Simulation summary

| Formula | Space group | Method | D(E) averaged from about 0.2 eV below to about 0.2 eV above E$_{F}$ [states/eV per atom] | Drude plasma energy ħω_p averaged over directions [eV] | Basal-plane Drude plasma energy ħω_p [eV] | Free-carrier plasma energy in the c direction [eV] | Directionally averaged resistivity–mean free path product [10⁻¹⁶ Ω m²] | in-plane ρλ product [10⁻¹⁶ Ω m²] |
|---|---|---|---|---|---|---|---|---|
| InSc | P4/mmm | optPBE-vdW | 1.002 | 3.689 | 3.703 | 3.659 | 15.63 | 15.96 |